[GW (G0W0@PBE)] InS2 (P-3m1, No. 164): electronic density of states near the Fermi level (within about 0.2 eV) = 0.620 states/eV per atom, average band velocity magnitude at EF = 5.517 10⁵ m/s
[DFT-PBEsol] CuPt4Ni3 (P4/mmm, No. 123), +1% uniaxial strain along [001]: electronic density of states near the Fermi level (within about 0.2 eV) = 1.370 states/eV per atom, spin polarization around the Fermi energy = -42.39 %, largest atomic spin magnetic moment = 0.695 Bohr magnetons, magneto-crystalline anisotropy energy per atom (positive values indicate an easy axis) = 0.218 meV per atom, magnetocrystalline anisotropy energy per unit volume (positive values favor an easy axis) = 2.688 MJ/m³, μ_orb of the most magnetic element = 0.017 Bohr magnetons
[WC] BiY4S3 (I4/mmm, No. 139): electronic density of states near the Fermi level (within about 0.2 eV) = 0.448 states/eV per atom
[OFR2] As4Te3 (R-3m), -1.6% biaxial strain in the (0001) plane (remark: doubtful): electronic density of states near the Fermi level (within about 0.2 eV) = 0.120 states/eV per atom
[DFT-PBEsol] NbHfO4 (I-4m2, No. 119): electronic density of states near the Fermi level (within about 0.2 eV) = 0.805 states/eV per atom
[DFT-PBEsol] Ta4InGa (C2/m), +1% biaxial strain in the (001) plane: electronic density of states near the Fermi level (within about 0.2 eV) = 0.815 states/eV per atom, E_strain = 1.793 meV per atom, average in-plane stress (tensile positive) = 1.645 GPa
[DFT (r2SCAN)] SnCd3Se2Te2 (P4mm, No. 99), on the lattice of Pb3SnSe2Te2 (remark: doubtful: a control may not isolate what it is meant to, or may not be quite as described): electronic density of states near the Fermi level (within about 0.2 eV) = 0.230 states/eV per atom
[OFR2] Al5Cu3Ru (I-4m2, No. 119), -2.4% uniaxial strain along [100]: electronic density of states near the Fermi level (within about 0.2 eV) = 0.467 states/eV per atom
[DFT (r2SCAN)] hexagonal Pd2Si: electronic density of states near the Fermi level (within about 0.2 eV) = 0.194 states/eV per atom
[vdW-DF-cx] Al5N3P2 (I4/mmm), on the lattice of Al5N3As2: electronic density of states near the Fermi level (within about 0.2 eV) = 0.210 states/eV per atom
[mTASK] LiZrPtIn (P4/nmm): electronic density of states near the Fermi level (within about 0.2 eV) = 0.153 states/eV per atom
[DFT (LDA)] Co3Rh (P-6m2, No. 187), +1% uniaxial strain along [0001]: electronic density of states near the Fermi level (within about 0.2 eV) = 1.291 states/eV per atom, average band velocity magnitude at EF = 2.633 10⁵ m/s, spin polarization around the Fermi energy = -7.10 %, largest atomic spin magnetic moment = 1.654 Bohr magnetons